DFT results

r2SCAN meta-GGA predicts that ML NbOBr2 (structure type: NbOI2) (at +4% biaxial strain, uniform polarization reversal at fixed lattice) (remark: not checked against measurements) has a switching barrier of 200.42 meV per 8-atom cell. r2SCAN meta-GGA predicts that ML NbOCl2 (structure type: NbOI2) (at +4% strain along the metal-oxygen chain axis with the other axis held, uniform polarization reversal at fixed lattice) (remark: not checked against measurements) has a switching barrier of 214.43 meV per 8-atom cell.